{"formula": "Nb1 Pd2 Te3", "sg": "P21/m", "xc": "r2SCAN+rVV10", "formation energy [eV per atom]": -0.47}
{"formula": "C6H6N4S4", "sg": "C2/c", "xc": "r2SCAN+rVV10", "formation energy [eV per atom]": 0.11}
{"formula": "Ba2BeZrS5", "sg": "Cmc21", "xc": "r2SCAN+rVV10", "formation energy [eV per atom]": -1.97}
{"formula": "Y3Ga4Al2", "sg": "C2/m", "xc": "r²SCAN", "formation energy [eV per atom]": -0.69}
{"formula": "Cs2Rb3TlF6", "sg": "C2/m", "xc": "r²SCAN", "formation energy [eV per atom]": -2.68}
{"formula": "Ga2 O9 Y4", "sg": "P21/c", "xc": "r²SCAN", "formation energy [eV per atom]": -3.28}
{"formula": "NaSbBr2F4", "sg": "P42/m", "xc": "r²SCAN", "formation energy [eV per atom]": -2.07}
{"formula": "TlAsP2Se6", "sg": "P21", "xc": "r2SCAN+rVV10", "formation energy [eV per atom]": -0.20}
{"formula": "Ga2 Pt1 Y1", "sg": "Cmcm", "xc": "r²SCAN", "formation energy [eV per atom]": -1.02}
{"formula": "Y2NiPtGa4", "sg": "Amm2", "xc": "r²SCAN", "formation energy [eV per atom]": -0.84}
{"formula": "Ag1 Au3 Ba2 Bi4", "sg": "P-4m2", "xc": "r2SCAN+rVV10", "formation energy [eV per atom]": -0.54}
{"formula": "Fr2AgBr5", "sg": "I4mm", "xc": "r2SCAN+rVV10", "formation energy [eV per atom]": -1.12}
{"formula": "C5H3Cl2HgI2N", "sg": "C2/c", "xc": "r2SCAN+rVV10", "formation energy [eV per atom]": -0.11}
{"formula": "CeHf2MoO8", "sg": "Cmmm", "xc": "r2SCAN+U", "formation energy [eV per atom]": -3.29}
{"formula": "Fe1 Ga1 V2", "sg": "F-43m", "xc": "r²SCAN", "formation energy [eV per atom]": -0.19}
{"formula": "Ga4 Gd1 Pt2 Y1", "sg": "Amm2", "xc": "r²SCAN", "formation energy [eV per atom]": -0.99}
{"formula": "Ga4 Hf1 Ta2", "sg": "I4/mmm", "xc": "r²SCAN", "formation energy [eV per atom]": -0.36}
{"formula": "Cs3 Ge2 O7 Tl1", "sg": "C2/c", "xc": "r²SCAN", "formation energy [eV per atom]": -1.70}
{"formula": "B1 O8 Pb4 V1", "sg": "P21/c", "xc": "r²SCAN", "formation energy [eV per atom]": -1.90}
{"formula": "O6 Sr1 W1 Zr1", "sg": "P-31c", "xc": "r²SCAN", "formation energy [eV per atom]": -3.07}
{"formula": "Ga1 Ir2 Mn4 Si1", "sg": "P-4m2", "xc": "r²SCAN", "formation energy [eV per atom]": -0.49}
{"formula": "Ag1 Cl4 Li1 Na2", "sg": "Imma", "xc": "r²SCAN", "formation energy [eV per atom]": -1.71}
{"formula": "Li4CoCl6", "sg": "Cc", "xc": "r2SCAN+U", "formation energy [eV per atom]": -1.74}
{"formula": "Ba1 Ni1 O6 Re1", "sg": "C2", "xc": "r2SCAN+U", "formation energy [eV per atom]": -1.98}